Calculated properties

| Crystal | Space group | System | Theory | Remark | Result |
|---|---|---|---|---|---|
| 2H-tungsten diselenide | P6_3/mmc | Cl dopant on a Se site next to H at an interstitial site, 2H polytype, at the measured lattice, charge 0, Cs symmetry, local vibrational mode: the 2nd highest of 3, a bend or wag of H across its bonds to W and Cl | PBEsol | - | harmonic wavenumber 741 cm^-1 |
| a-HfO2 surface at a coverage of 6.7 OH/nm² | - | band of the bend of OH bonded to two Hf (the highest in wavenumber of 5 such; one mode per cell) at the reacting site before the step O-H* + MoO2Cl2 → O-MoO2Cl* + HCl, slab model with a cell area of 1.2 nm² | r2SCAN+rVV10 | such values missed their lab check in r2SCAN+rVV10; one small patch, and a learned potential made the glass | harmonic wavenumber 929 cm^-1; ν̃_harm with H replaced by ²H 691 cm^-1 |
| a-Si3N4 with NH2 and NH surface densities of 4.3 and 4.3 nm⁻² | - | band of the antisymmetric Si-N stretch of N bonded to Hf and three Si (the higher in wavenumber of 2 such; 2 modes per cell) at the reacting site after the step N-H* + HfCl4 → N-HfCl3* + HCl, slab model with a cell area of 1.2 nm² | r2SCAN+rVV10 | such values missed their lab check in r2SCAN+rVV10; one small patch, and a learned potential made the glass; the product may have lower forms | ω_harm (intensity-weighted mean) 874 cm^-1 |
| α-cristobalite SiO2(101) with 4.9 single silanols per nm² | - | band of the O-H stretch of weakly hydrogen-bonded OH bonded to Si (2 modes per cell) at the reacting site before the step O-HfCl3* + N2H4 → O-HfCl2(NHNH2)* + HCl (earlier: HfCl4 binds at O-H and loses Cl as HCl), 1.6 nm² cell | r2SCAN+rVV10 | such values missed their lab check in r2SCAN+rVV10 | ω_harm (intensity-weighted mean) 3780 cm^-1; ν̃_harm with H replaced by ²H 2754 cm^-1 |
| diamond-cubic Ge | Fd-3m | S on Ge's site next to S on Ge's site, at the measured lattice, charge +2, D3d symmetry, local vibrational mode: the highest of 2, shared by the defect's S and S, 2-fold degenerate | PBEsol | - | vibrational wavenumber in the harmonic approximation using a cell with 64 sites and a single k point 299 cm^-1 |
| amorphous InGaZnO4 with 6.9 OH per nm² | - | band of the Zn-O stretch of O bonded to Ga, In and Zn (mixed with the In-O stretch of O bonded to Ga, In and Zn; skeletal bend at Ga bonded to five O; one mode per cell) at the reacting site before the step O-H* + O-ZnEt* → (O)2Zn* + C2H6 (earlier: ZnEt2 binds at O-H and loses Et as C2H6), 1.2 nm² cell | rev-vdW-DF2 | such values missed their lab check in r2SCAN+rVV10; one small patch, and a learned potential made the glass | harmonic wavenumber 673 cm^-1 |
| bare Si(001) slab with the (2×1) reconstruction | - | band of the rock of GeH3 bonded to Si (mixed with the motion of the slab's own bonds; 2 modes per cell) at the reacting site after the step GeH4(g) → GeH3* + H* (at the two atoms of one dimer (bare Si and bare Sn)), slab model with a cell area of 2.4 nm² | r2SCAN+rVV10 | the product may have lower forms | ω_harm (intensity-weighted mean) 472 cm^-1; ν̃_harm with H replaced by ²H 387 cm^-1 |
| clean Ir(111) surface | - | band of the Ir-Si stretch of Si bonded to three C and Ir (mixed with the skeletal bend at Si bonded to three C and Ir; one mode per cell) at the reacting site after the step SiHMe3 → SiMe3* + H*, slab model with a cell area of 1.0 nm² | r2SCAN+rVV10 | such values missed their lab check in r2SCAN+rVV10; the product may have lower forms | harmonic wavenumber 311 cm^-1; ν̃_harm with H replaced by ²H 284 cm^-1 |